First-principles data

Formula  System  Functional  Remark  Result
Ru(0001), with a quarter layer of O in hcp hollows (2×2)  band of the symmetric W-F stretch of F bonded to W (one mode per cell) at the reacting site after the step WF6 → WF5* + F*, 1.0 nm² cell  r2SCAN+rVV10  the product may have lower forms  avg. bond length (stretching bonds) 1.833 Å; Cartesian interatomic force constant along the bond 30.1 eV/Å²
α-Al2O3(0001) (hydroxylated, bridging OH: 15.3 nm⁻²)  band of the O-H stretch of hydrogen-bonded OH bonded to two Al (the 3rd highest in wavenumber of 4 such; one mode per cell) at the reacting site after the step O-H* + (O)2HfCl2* → (O)3HfCl* + HCl (earlier: HfCl4 binds at O-H and loses Cl as HCl, then the grafted group loses Cl as HCl to another O-H), 1.4 nm² per periodic cell  DFT (PBEsol)  the product may have lower forms  avg. bond length (stretching bonds) 0.978 Å
α-cristobalite SiO2(101) with 4.9 single silanols per nm²  band of the Si-O stretch of OH bonded to Si (mixed with the bend of OH bonded to Si; motion of the slab's own bonds; one mode per cell) at the reacting site before the step O-Hf(OMe)3* → O-HfH(OMe)2* + H2C=O (earlier: Hf(OMe)4 monomer binds at O-H and loses OMe as MeOH), 1.6 nm² cell  r2SCAN+rVV10  -  avg. bond length (stretching bonds) 1.616 Å; Cartesian interatomic force constant along the bond 27.7 eV/Å²; participation of the named motion in the band 37 %
hydroxylated (-111)-oriented monoclinic HfO2 surface with 2.3 × 10¹⁴ terminal and 2.3 × 10¹⁴ bridging OH per cm²  band of the Ru-C stretch of CH bonded to two C and Ru (2 modes per cell) at the reacting site after the step O-H* + Ru(EtCp)(dmpd) → O-Ru(EtCp)* + Hdmpd (dmpd = 2,4-dimethylpentadienyl), 1.3 nm² per periodic cell  DFT (PBEsol)  the product may have lower forms  avg. bond length (stretching bonds) 2.119 Å
unpassivated Si(100) reconstructed into asymmetric dimers with p(2×2) periodicity  band of the Si-N stretch of N bonded to two C and Si (mixed with the N-C stretch of CH3 bonded to N; one mode per cell) at the reacting site after the step Hf(NEtMe)4 → Hf(NEtMe)3* + NEtMe*, 1.2 nm² per periodic cell  rev-vdW-DF2  the product may have lower forms  avg. bond length (stretching bonds) 1.757 Å
clean hexagonal La2O3(0001)  band of the symmetric C-H stretch of CH3 bonded to Si (3 modes per cell) at the reacting site after the step SiMe3(NMe2) → SiMe3* + NMe2*, 1.2 nm² per periodic cell  r2SCAN+rVV10  the product may have lower forms  avg. bond length (stretching bonds) 1.097 Å; Cartesian interatomic force constant along the bond 29.5 eV/Å²
bare Rh(111)  band of the antisymmetric C-H stretch of CH3 bonded to Al (2 modes per cell) at the reacting site before the step Cl* + AlMe2* → AlMe2Cl (earlier: AlMe2Cl monomer dissociates at its bond to Cl), 1.0 nm² cell  r2SCAN+rVV10  -  avg. bond length (stretching bonds) 1.094 Å; Cartesian interatomic force constant along the bond 30.1 eV/Å²
(0001) surface of β-Si3N4 bearing 6.0 NH2 and 6.0 NH per square nanometer  band of the Si-N stretch of NH2 bonded to Si (mixed with the motion of the slab's own bonds; 3 modes per cell) at the reacting site after the step N-H* + SiMe3(NMe2) → N-SiMe2(NMe2)* + CH4, 1.5 nm² per periodic cell  rev-vdW-DF2  the product may have lower forms  avg. bond length (stretching bonds) 1.739 Å
AlN(10-10) passivated with one NH2 group on every outermost Al and one H atom on every outermost N  band of the Al-N stretch of NH2 bonded to Al (the higher in wavenumber of 2 such; one mode per cell) at the reacting site before the step N-H* + MoO2Cl2 → N-MoO2Cl* + HCl, 0.9 nm² per periodic cell  DFT (PBEsol)  -  avg. bond length (stretching bonds) 1.843 Å
ZB ZnS(110) at a coverage of 1 H2S per top-layer Zn (2/3 as H2S*, 1/3 as SH* + H*)  band of the S-H stretch of hydrogen-bonded SH2 bonded to Zn (the lower in wavenumber of 2 such; one mode per cell) at the reacting site before the step S-H* + HfCl4 → S-HfCl3* + HCl, 1.2 nm² per periodic cell  rev-vdW-DF2  -  avg. bond length (stretching bonds) 1.404 Å
bare Ir(111)  band of the C-C stretch of CH3 bonded to C (mixed with the antisymmetric deformation of CH3 bonded to C; one mode per cell) at the reacting site after the step Pt(MeCp)Me3 → Pt(MeCp)Me2* + Me*, 1.0 nm² cell  DFT (PBEsol)  other bonds also changed, which the equation doesn't show; the product may have lower forms  avg. bond length (stretching bonds) 1.466 Å
a-InGaZnO4 surface at a coverage of 6.9 OH/nm²  band of the Ga-O stretch of O bonded to Ga and Si (one mode per cell) at the reacting site after the step O-SiH2(NHtBu)* + H2O → O-SiH2(OH)* + tBuNH2 (earlier: SiH2(NHtBu)2 binds at O-H and loses NHtBu as tBuNH2), 1.2 nm² per periodic cell  DFT (PBEsol)  one small patch, and a learned potential made the glass; the product may have lower forms  avg. bond length (stretching bonds) 1.803 Å
pristine Mo(110) slab  band of the C-C stretch of CH bonded to two C and Co (the lower in wavenumber of 2 such; one mode per cell) at the reacting site after the step CoCp(CO)2 → Co(C5H5)(CO)* + CO*, 1.1 nm² per periodic cell  r2SCAN+rVV10  the product may have lower forms  avg. bond length (stretching bonds) 1.427 Å; Cartesian interatomic force constant along the bond 27.5 eV/Å²; participation of the named motion in the band 78 %
Si0.5Ge0.5(100) in which the dimer Si carries OH and the dimer Ge carries H, alternating sides along the row  band of the Si-O stretch of O bonded to Hf and Si (mixed with the symmetric N-C stretch of CH3 bonded to N; Hf-O stretch of O bonded to Hf and Si; one mode per cell) at the reacting site after the step O-H* + Hf(NMe2)4 → O-Hf(NMe2)3* + HNMe2, 1.2 nm² per periodic cell  rev-vdW-DF2  one random arrangement of the alloy; the product may have lower forms  avg. bond length (stretching bonds) 1.632 Å
pristine W(110) slab  band of the antisymmetric W-O stretch of O bonded to Mo and two W (one mode per cell) at the reacting site after the step MoO2Cl2 → MoO2Cl* + Cl*, 1.1 nm² per periodic cell  rev-vdW-DF2  the product may have lower forms  avg. bond length (stretching bonds) 2.165 Å
unpassivated Ge(100) reconstructed into asymmetric dimers with p(2×2) periodicity  band of the C-H stretch of CH3 bonded to N (the lower in wavenumber of 2 such; one mode per cell) at the reacting site after the step SiMe3(NMe2) → SiMe3* + NMe2*, 1.3 nm² per periodic cell  DFT (PBEsol)  the product may have lower forms  avg. bond length (stretching bonds) 1.117 Å